Q: What does r²SCAN give for NaGaO$_2$ (sodium gallate) (No. 166)?
A: The unit-cell edge length a is 2.977 Å, the lattice parameter c is 15.95 Å, the theoretical density is 5.075 g/cm3, the average distance from each atom to its closest neighbor is 2.100 Å, the minimum distance from Na to its nearest neighbors is 2.351 Å and the distance from sodium to the furthest atom in its first coordination sphere is 2.351 Å.
Measurements on NaGaO2 (β-NaFeO2 type, Pna21) find a density of 3.91 g/cm³.

Q: What does GGA-PBEsol give for CaCd2Sb2 (C2/m)?
A: The unit-cell edge length a is 8.024 Å, the b is 4.645 Å, the lattice parameter c is 7.489 Å, the theoretical density is 6.049 g/cm3, the average distance from each atom to its closest neighbor is 2.930 Å and the mean interatomic distance between cadmium and its 4 nearest neighbouring atoms is 2.888 Å.